Crystal, Symmetry, System, Method, Remark, Result
splitting of Al(CH₃)₂F* into co-products Al(CH₃)F* and CH₃* on the (321) face of molybdenum, -, -, harmonic transition-state theory on rev-vdW-DF2, this method missed its lab check on barriers, "log10(k_1/s⁻¹), forward step, T = 200 °C 12.8; log10(k_1/s⁻¹), forward step, T = 300 °C 13.0; log10(k_1/s⁻¹), forward step, T = 400 °C 13.1; lg(k_rev/s⁻¹) at 300 °C, site-normalised, unit coverages 6.3; common logarithm of the reaction probability per molecule striking the surface from the gas at 300 °C 0.0"
Al₂Pt, "Fm3̄m, cubic", substitutional Cl impurity at the Al site, r²SCAN + defect scattering theory, not checked against measurements; spin-orbit coupling would change it, dilute-limit defect resistivity per at.% 11.2 μΩ cm per at.%
amorphous Si₃N₄ with surface densities of 4.3 NH₂ and 4.3 NH per nm², -, "reaction N-H* + Hf(NMe2)4 → N-Hf(NMe2)3* + HNMe2 (Hf(NMe2)4 = tetrakis(dimethylamido)hafnium) at a full inhibitor layer of HCOOH (bound by HCOOH + NH2* → CHO2* + NH3; 4.3 per nm²), less one molecule per cell,, 1.16 nm² supercell, gas pressure 10 Pa", transition-state theory on ωB97M-V//r²SCAN+rVV10, not checked against measurements; an unconfirmed saddle; its edge-sharing tetrahedra may be unusually reactive; one patch of a glass that a learned potential made; other bonds change too; the separated products may be too high; the slab has a lower form; with estimated vibrations, "log10 of the net turnover frequency in s⁻¹ at 150 °C, neglecting competing reactions 0.4; log10 of the net turnover frequency in s⁻¹ at 250 °C, neglecting competing reactions -0.8; log10 of the net turnover frequency in s⁻¹ at 350 °C, neglecting competing reactions -1.6"
isolated slab with 6 metal-atom layers built from bulk ferroelectric Pca21 Hf₀.₅Zr₀.₅O₂ in the (001) orientation, -, "polar axis c, Hf and Zr in alternate planes, at -3% biaxial strain, bare, faces named by its polarization as cut", r²SCAN+rVV10, "not checked against measurements; the film left that phase as it relaxed, and what it became depends on the search", average cation Bader charge in cation layer 1 (counted from the positive polar surface) 2.59 e; average cation Bader charge in cation layer 2 (counted from the positive polar surface) 2.66 e; average cation Bader charge in cation layer 3 (counted from the positive polar surface) 2.66 e; average cation Bader charge in cation layer 4 (counted from the positive polar surface) 2.66 e; average cation Bader charge in cation layer 5 (counted from the positive polar surface) 2.66 e; average cation Bader charge in cation layer 6 (counted from the positive polar surface) 2.59 e
amorphous indium-zinc oxide (1:2 In:Zn), -, "O atom (bonded to 1 In and 3 Zn; 2.52 Å from the defect) at an O vacancy holding two H (charge 0; as two H on metals; the missing O was bonded to 2 In and 2 Zn; nearest metals Zn at 1.9 Å, In at 2.1 Å, In at 2.2 Å, Zn at 3.0 Å and Zn at 3.3 Å)", HSE06 on r²SCAN geometries, such values missed their lab check; a learned potential made the glass, ¹⁷O QCC (C_Q) -2.21 MHz
gaseous V(OH)4, -, name: tetrahydroxovanadium, binary-encounter-Bethe (BEB) theory on Hartree-Fock orbitals with an ωB97M-V threshold, not checked against measurements; its ionization threshold is unsure; Hartree-Fock's electronic state may differ from DFT's, total electron-impact ionization cross section at 10 eV 0.0634 Å²; total electron-impact ionization cross section at 12 eV 0.179 Å²; total electron-impact ionization cross section at 15 eV 0.511 Å²; total electron-impact ionization cross section at 20 eV 2.21 Å²; total electron-impact ionization cross section at 30 eV 5.30 Å²; total electron-impact ionization cross section at 50 eV 8.34 Å²
W(CO)₆ adsorbed on a bare TiSi₂ (C54) (001) slab, -, "molecular adsorbate, areal density 0.64 nm⁻²", rev-vdW-DF2, "the thin slab distorts; the surface is metastable, as it has a lower form; at best metastable, as a reacted form is lower in r2SCAN+rVV10", length of the shortest adsorbate-to-surface O-Ti bond 1.90 Å
the gas-phase dissociative ionization e⁻ + Mg(NEtMe)(OH) → Mg(OH) + NEtMe⁺ (rearranged) + 2 e⁻, -, -, PBE0-D3(BJ)//ωB97X-D3(BJ), not checked against measurements, thermochemical threshold at 0 K 7.99 eV
gas-phase reaction Si(CH3)3(N(CH3)2) + Si(OH)(OSiH3)3 → Si(CH3)3(OSi(OSiH3)3) + HN(CH3)2, -, second reactant: a molecular model of a lone silanol; surface modeled: silica, PW6B95-D3(BJ)//ωB97X-D3(BJ), not checked against measurements, molar reaction enthalpy Δ_rH at T = 298 K -80.3 kJ mol⁻¹
the aqueous reaction NH2OH + Ge(OH)3(OSiH3) → Ge(OH)3(ONH2) + SiH3(OH), -, "undissociated molecules at 1 mol/L in pure water, no explicit solvent", ωB97M-V/SMD//B3LYP-D4, checked against only a few measurements, reaction free energy at 25 °C 14.2 kJ mol⁻¹; electronic reaction energy 15.8 kJ mol⁻¹
acid dissociation [Ga(NO₃)(H₂O)₅]²⁺ ⇌ [Ga(NO₃)(OH)(H₂O)₄]⁺ + H⁺ in water, -, "ligand, in any protonation state: nitrate", r²SCAN-D4/SMD//B3LYP-D4 with 12 explicit outer waters, the same calculation in ωB97M-V/SMD missed its lab check; the method's mean absolute error on like measurements is 2.6 log units, acid dissociation constant (pKa) at 25 °C 1.9
Ru(0001) (clean surface), -, "(1-ethyl-1,4-cyclohexadiene)(ethylbenzene)ruthenium adsorbed on a full inhibitor layer of acetylacetone (enol) (bound by Hacac → C5H7O2* + ½ H2; 2.5 per nm²), cell footprint 1.57 nm²", transition-state theory on r²SCAN+rVV10, not checked against measurements; with estimated vibrations, "Arrhenius activation energy of molecular desorption at 250 °C 0.92 eV; log10(A_des / s⁻¹) for molecular desorption at 250 °C 19.1; lg(k_des/s⁻¹), molecular desorption, T = 150 °C 8.1; lg(k_des/s⁻¹), molecular desorption, T = 250 °C 10.2; lg(k_des/s⁻¹), molecular desorption, T = 350 °C 11.6"